Simulation summary

Q: What does r2SCAN meta-GGA give for Ba2SrIn2P4 [C2/m, no. 12]?
A: The volume per atom is 28 Å^3/atom.

Task: estimate the rev-vdW-DF2 result for Tl2SnSTe2 [P3m1, no. 156].
Answer: volume per atom 31 Å^3/atom